When HfSi (Pnma) is measured, the formation enthalpy is -34 kcal/mol (298 K, listed as formation energy). At the PBE level, HfSi (hafnium monosilicide) in Cmmm, No. 65 shows a formation energy per atom of -0.5 eV per atom.